| crystal | space group | theory | remark | Pugh's ductility index (B/G) | longitudinal speed of sound [km/s] | S-wave velocity VS [km/s] | average speed of sound [km/s] | Debye temperature [K] | minimum lattice thermal conductivity [W/m-K] |
|---|---|---|---|---|---|---|---|---|---|
| VMnRh6 | P4/mmm, No. 123 | r2SCAN meta-GGA | metallic, and in good metals electrons carry most of the heat | 1.76 | 6.24 | 3.55 | 3.95 | 492 | 1.3 |
| La6Zn5Al | Cmmm, No. 65 | r2SCAN meta-GGA | metallic, and in good metals electrons carry most of the heat | 1.86 | 3.67 | 2.05 | 2.29 | 228 | 0.48 |
| Mg3Ag8 | C2/m, No. 12 | r2SCAN meta-GGA | metallic, and in good metals electrons carry most of the heat | 2.92 | 3.96 | 1.92 | 2.15 | 247 | 0.64 |
| Zn3FeO4 | Amm2, No. 38 | r²SCAN+U | - | 4.58 | 5.81 | 2.39 | 2.71 | 352 | 1.1 |
| DyNi2P2 | I4/mmm, No. 139 | r2SCAN meta-GGA | metallic, and in good metals electrons carry most of the heat | 1.72 | 5.88 | 3.37 | 3.74 | 464 | 1.2 |
| MoPt2Ag | P4/mmm, No. 123 | r2SCAN meta-GGA | metallic, and in good metals electrons carry most of the heat | 2.40 | 4.51 | 2.33 | 2.61 | 311 | 0.82 |
| NbW2B4 | Immm, No. 71 | r2SCAN meta-GGA | metallic, and in good metals electrons carry most of the heat | 1.53 | 7.20 | 4.26 | 4.72 | 655 | 1.9 |
| La5IrS4 | I4/mmm, No. 139 | r²SCAN+rVV10 | metallic, and in good metals electrons carry most of the heat | 2.06 | 4.56 | 2.48 | 2.76 | 279 | 0.61 |